{"formula": "Ru(0001) with one hcp-bound O atom per four top-layer Ru atoms (2×2 periodicity)", "case": "C atom (in C7H9; bonded to 3 C, and to Ru of the surface) of the adsorbed product of the step Ru(EtCp)2 → Ru(EtCp)* + EtCp*, areal coverage of 0.99 per square nanometer", "xc": "PBEsol ΔSCF on r2SCAN+rVV10 geometries", "remark": "its lab check passed, but had no case like this; the product may have lower forms", "binding energy Eb of the carbon 1s level with respect to the Fermi energy after calibration to one experimental line [eV]": 284.45}
{"formula": "(101) face of alpha-cristobalite SiO2 carrying 4.9 hydroxyls per square nanometre as single silanols", "case": "C atom (in C9H24HfN3; bonded to 2 H, N and C; one of 3 alike) of the adsorbed product of the step O-H* + Hf(NEtMe)4 → O-Hf(NEtMe)3* + HNEtMe, areal coverage of 0.61 per square nanometer", "xc": "HSE06 ΔSCF on r2SCAN+rVV10 geometries", "remark": "its lab check passed, but had no case like this; the product may have lower forms", "C 1s XPS binding energy referred to the vacuum level of the surface before adsorption and calibrated to a single measured peak [eV]": 290.84}